| Formula | Theory | Valence band discontinuity ΔEv (positive if higher in the film) [eV] | Conduction band discontinuity ΔEc (positive if higher in the film) [eV] |
|---|---|---|---|
| cubic RuSi(100) covered by cubic RuGe(100) | r²SCAN+rVV10 with HSE06 band edges | 0.05 | -0.10 |
| Fm-3m Rb2S(110) on Pa-3 PtP2(110) | r²SCAN+rVV10 with HSE06 band edges | -1.70 | -0.50 |